Computed values

formula & space group & case & functional & remark & result \\
\hline
(100)-oriented Cd₂HgS₂Se surface & Cmc2₁ & 18.9 Å film & HISS & - & calculated lowest direct band-gap energy E_dir 2.115 eV \\
ZrCu₂Zn₁₀ & P1̄ & Au-on-Zn substitution (AuZn) (10-fold site), 1 in 20 & r²SCAN & - & a-axis lattice constant 4.995 Å; unit cell dimension b 6.587 Å; lattice parameter c 6.620 Å; average nearest-neighbor distance at the 10-coordinate dopant site 2.631 Å; relative change in volume per atom 1.546 % \\
ZrV₂Te₆ & C2/m & - & optB88-vdW & doubtful: it includes the strain energy of another functional's geometry & E_f -0.5 eV atom⁻¹ \\
Ta3Re3S11Cl & P-1 & far pair & optB88-vdW & - & density of electronic states g(E) within roughly 0.4 eV on either side of the Fermi level 0.277 states/eV per atom \\
SrCa4O5 & C2/m & - & HSE & - & a-axis lattice constant 11.43 Å; unit cell dimension b 3.442 Å; lattice parameter c 8.453 Å \\
Mo₆CoPt & P4/mmm & neutral Mo antisite on the Co site (MoCo), 32-atom cell, from the pure elements & r²SCAN & - & formation energy E_f 0.4 eV \\
GaAl₄PAs₄ & Imm2 & - & PET-MAD-S 1.6 (machine-learned potential) & - & V/N 22 Å³ per atom \\
Zr₃Pd₂Zn & P4mm & neutral Zn vacancy defect (VZn), 24-atom cell & HSE & - & density of electronic states g(E) within roughly 0.4 eV on either side of the Fermi level 0.648 states/eV per atom \\
Ba₂Au₃Sn₄Ge & P4̄m2 & neutral Sn vacancy defect (VSn) (site 2 of 3), 30-atom cell & r2SCAN+D3(BJ)+SOC & - & density of electronic states g(E) within roughly 0.4 eV on either side of the Fermi level 0.374 states/eV per atom \\
Zr₆Ru₂PtSi₆ & Immm & - & PET-OMAD-S (machine-learned potential) & - & bulk modulus B0 156 GPa \\
HgHI & P1 & two-dimensional crystal, 2 layers & HSEsol & - & calculated lowest direct band-gap energy E_dir 2.479 eV; direction-averaged hole mass mh (harmonic mean) 4.090 m_0 \\
tetrataenite (NiFe) & - & Al-on-Fe substitution (AlFe), 1 in 16 & GGA-PBEsol & - & substitution energy E_sub -1.1 eV \\